compound & space group & case & theory & mean density of states in a window of roughly ±0.4 eV centred on E$_F$ [states/eV per atom] \\
\hline
W3MoGeSi7 & I4mm & neutral Ge-on-W antisite (next to 2 Ge and 8 Si), 24-atom cell & PBE & 0.299 \\